BeZn3S4 (Amm2) by r2SCAN => average electron effective mass 0.24 mₑ
LiInSSe (No. 24), -1.5% uniaxial strain along [100] by PBEsol => frequency of the lowest Γ-point optical mode (negative values denote imaginary frequencies) 69.91 1/cm, mean high-frequency relative permittivity 5.686, orientationally averaged refractive index in the long-wavelength limit 2.385
TaIrRhZn (I-4m2), +1.5% uniaxial strain along [001], other dimensions held by PBEsol => frequency of the lowest Γ-point optical mode (negative values denote imaginary frequencies) 125.7 1/cm
Ir₂ZnGa (No. 123) by r2SCAN-L => volume 13.9 Å^3/atom
NbWSiC₃ (No. 156), +0.8% biaxial strain in the (10-10) plane by r2SCAN-L => volume 12.6 Å^3/atom
TaCoIr₂ (No. 119) by rMS-RPBEl => formation energy -0.40 eV atom⁻¹
PbHgSTe (No. 8) by r2SCAN => frequency of the lowest Γ-point optical mode (negative values denote imaginary frequencies) -65.89 1/cm
Ga2PN (P4/mmm) by PBEsol => volume 13.2 Å^3/atom